{"compound": "tetragonal ordered Sc0.8In0.2N", "space_group": "I4/m", "method": "PET-OMat-S (machine-learned potential)", "ΔH_f [eV atom⁻¹]": -1.50}
{"compound": "Lu3ScSe3O4", "space_group": "Amm2", "method": "DFT-r2SCAN", "atomic volume [A^3/atom]": 16.6}
{"compound": "trigonal Mg2ZnSSe2", "space_group": "P3m1", "method": "DFT-HSE06", "theoretical minimum vertical band gap [eV]": 3.082}
{"compound": "triclinic ordered Ba2GeSe0.5S3.5", "space_group": "P1", "method": "GAM", "remark": "doubtful", "conduction-band effective mass [m_e]": 0.59}
{"compound": "orthorhombic K2CsI2Br", "space_group": "Immm", "method": "DFT-PBEsol", "remark": "without LO-TO splitting", "highest-frequency Γ mode without LO–TO splitting [cm-1]": 108}
{"compound": "monoclinic NiAgO2", "space_group": "P2/m", "method": "DFT-PBEsol", "theoretical band gap E_g [eV]": 0.00}
{"compound": "Pt2Te2ClF3", "space_group": "P1", "method": "rVV10", "Voigt–Reuss–Hill shear modulus [GPa]": 12.33, "Hill-averaged Young's modulus [GPa]": 32.12, "largest normal-mode wavenumber at the simulation cell's Brillouin-zone center [cm-1]": 365.6, "ν_VRH": 0.302}
{"compound": "tetragonal ScZrZnCd", "space_group": "I4/mmm", "system": "same cell size and shape as YZrZnCd", "method": "DFT-r2SCAN", "theoretical band gap E_g [eV]": 0.00}
{"compound": "trigonal ordered InSe0.5S0.5", "space_group": "P3m1", "method": "BEEF-vdW", "atomic volume [A^3/atom]": 31.1}
{"compound": "tetragonal MgCuZnCdSe4", "space_group": "I-4", "method": "DFT-HSE06", "density of electronic states g(E) within roughly 0.2 eV on either side of the Fermi level [states/eV per atom]": 0.571}
{"compound": "CsLiGeF6", "space_group": "P312", "system": "+1.5% biaxial strain in the (0001) plane", "method": "BEEF-vdW", "atomic volume [A^3/atom]": 18.2}
{"compound": "triclinic Ba4Ra2As3I3", "space_group": "P-1", "method": "DFT-PBEsol", "atomic volume [A^3/atom]": 41.4}